DFT results

r2SCAN+rVV10 gives a free-standing (101) film of 6 cation layers cut from tetragonal (P42/nmc) Hf0.5Zr0.5O2 (indexed on a 3.6 × 3.6 × 5.2 Å cell, Hf and Zr in alternate planes, with 2 H2O taken up on each face, doped with 1 Ti for Hf per 45 Å² cell, dopants in the middle layers) (remark: not checked against measurements; the doped film is only metastable) a dopant solution energy (rutile TiO<sub>2</sub> consumed, monoclinic HfO<sub>2</sub> formed) of 0.175 eV per Ti.